First-principles data

At the r²SCAN level, triclinic ordered Sc3Hf0.5Zr0.5 (P-1) (m/n superlattice, m = 2, n = 2) shows a mean distance from Hf to its 12 nearest neighbours of 3.220 Å. At the r²SCAN level, orthorhombic ordered Hf0.5Ti0.5CoB3 (Amm2) (m/n superlattice, m = 1, n = 1) shows a mean distance from Hf to its 12 nearest neighbours of 2.431 Å. According to r²SCAN, orthorhombic InTi2Hf2 (Pmmn) (m/n superlattice, m = 2, n = 2) has a mean distance from Hf to its 12 nearest neighbours of 3.082 Å.